{"compound": "NbMo₄", "space_group": "P1̄, #2", "method": "PET-MAD-S 1.6 (machine-learned potential)", "Γ-point frequency of the computational cell's topmost phonon branch [1/cm]": 226.2}
{"compound": "B1 indium mononitride", "method": "HSE06", "Γ-point frequency of the computational cell's topmost phonon branch [1/cm]": 511.1}
{"compound": "ordered W₂Al₀.₅Ga₀.₅", "space_group": "Cmmm, #65", "method": "HSE06", "Γ-point frequency of the computational cell's topmost phonon branch [1/cm]": 354.8, "alloy formation enthalpy from the I4/mmm parent compounds W₂Al and W₂Ga [meV atom⁻¹]": 1.784}
{"compound": "Ti₃Au₂Pb", "space_group": "P4/mmm, #123", "method": "MACE-MPA-0 (machine-learned potential)", "Γ-point frequency of the computational cell's topmost phonon branch [1/cm]": 201.8}
{"compound": "chalcopyrite magnesium germanium diarsenide", "method": "HSE06", "Γ-point frequency of the computational cell's topmost phonon branch [1/cm]": 294.6}
{"compound": "Cs₂H₂TeSe", "space_group": "P1, #1", "method": "HSE06", "Γ-point frequency of the computational cell's topmost phonon branch [1/cm]": 2386}
{"compound": "BaSrCa₂Sb₂", "space_group": "I4mm, #107", "method": "r2SCAN", "Γ-point frequency of the computational cell's topmost phonon branch [1/cm]": 222.7, "alloy formation enthalpy from the I4/mmm parent compounds SrCaSb and BaCaSb [meV atom⁻¹]": 6.255}
{"compound": "Si6Ge5C", "space_group": "P31m", "method": "PBEsol", "Γ-point frequency of the computational cell's topmost phonon branch [1/cm]": 678.5, "alloy formation enthalpy from the P63mc parent compounds SiC and SiGe [meV atom⁻¹]": 103.4}
{"compound": "ScZrIr₂", "space_group": "C2/m, #12", "method": "PET-MAD-S 1.6 (machine-learned potential)", "Γ-point frequency of the computational cell's topmost phonon branch [1/cm]": 253.9}
{"compound": "Ca₂SeF₂", "space_group": "I4/mmm, #139", "method": "r2SCAN", "Γ-point frequency of the computational cell's topmost phonon branch [1/cm]": 397.9}
{"compound": "KGaSe₃", "space_group": "Cmc2₁, #36", "method": "r2SCAN", "Γ-point frequency of the computational cell's topmost phonon branch [1/cm]": 224.8}
{"compound": "In₂Sn₂BiSb", "space_group": "P4̄m2, #115", "method": "PBEsol", "remark": "doubtful: the cells may differ in a second way, such as a distortion that only some of them made, so their differences needn't come from the stated change", "Γ-point frequency of the computational cell's topmost phonon branch [1/cm]": 114.0}
{"compound": "ordered Si₀.₅Ge₀.₅O₂", "space_group": "I4̄, #82", "method": "r2SCAN+D3(BJ)", "Γ-point frequency of the computational cell's topmost phonon branch [1/cm]": 1107, "alloy formation enthalpy from the I4̄2d parent compounds SiO₂ and GeO₂ [meV atom⁻¹]": 10.04}
{"compound": "In₂Al₂P₃As", "space_group": "Cmm2, #35", "method": "HSE06", "Γ-point frequency of the computational cell's topmost phonon branch [1/cm]": 409.7}
{"compound": "MnPtF₆", "space_group": "R3̄, #148", "system": "uniaxially strained by +1% along [112̄0]", "method": "PET-OMat-S (machine-learned potential)", "Γ-point frequency of the computational cell's topmost phonon branch [1/cm]": 606.4, "strain energy E_s [meV atom⁻¹]": 0.106, "stress along the uniaxial loading direction (positive for tension) [GPa]": 0.243}
{"compound": "MgSc₃Fe₂", "space_group": "P4/mmm, #123", "method": "r2SCAN", "remark": "doubtful: the cells may be in different spin or electronic states, so their differences needn't come from the stated change", "Γ-point frequency of the computational cell's topmost phonon branch [1/cm]": 311.6}
{"compound": "MgCd₂ZnSe₄", "space_group": "Cm, #8", "method": "HSE06", "Γ-point frequency of the computational cell's topmost phonon branch [1/cm]": 287.5, "alloy formation enthalpy from the Cm parent compounds Cd₃ZnSe₄ and Mg₃ZnSe₄ [meV atom⁻¹]": 4.169}
{"compound": "NICl", "space_group": "P1̄, #2", "method": "HSE06+D3(BJ)", "Γ-point frequency of the computational cell's topmost phonon branch [1/cm]": 2462}
{"compound": "HfZrCl4", "space_group": "Pm", "method": "rVV10", "Γ-point frequency of the computational cell's topmost phonon branch [1/cm]": 319.0, "alloy formation enthalpy from the R3m parent compounds ZrCl₂ and HfCl₂ [meV atom⁻¹]": -0.006}
{"compound": "K₅RbOTe₂", "space_group": "I4mm, #107", "method": "r2SCAN", "Γ-point frequency of the computational cell's topmost phonon branch [1/cm]": 333.1, "alloy formation enthalpy from the Fm3̄m parent compounds Rb₆OTe₂ and K₆OTe₂ [meV atom⁻¹]": 2.531}
{"compound": "MnZn₃Te₄", "space_group": "P4̄2m, #111", "system": "+1.6% (110) biaxial strain", "method": "HSE06", "Γ-point frequency of the computational cell's topmost phonon branch [1/cm]": 205.4, "max. atomic spin moment m_s [μB]": 4.620, "strain energy E_s [meV atom⁻¹]": 3.960, "⟨σ_∥⟩ (tension positive) [GPa]": 1.311}
{"compound": "molybdic anhydride (MoO₃)", "space_group": "P4̄2₁m, #113", "method": "PET-MAD-S 1.6 (machine-learned potential)", "Γ-point frequency of the computational cell's topmost phonon branch [1/cm]": 986.3}
{"compound": "Sc₂BiSb₅S₁₂", "space_group": "P1, #1", "method": "PBEsol", "Γ-point frequency of the computational cell's topmost phonon branch [1/cm]": 355.2, "alloy formation enthalpy from the R3̄ parent compounds ScBi₃S₆ and ScSb₃S₆ [meV atom⁻¹]": 1.864}
{"compound": "fluorite-type barium dichloride", "method": "PBEsol", "Γ-point frequency of the computational cell's topmost phonon branch [1/cm]": 190.2}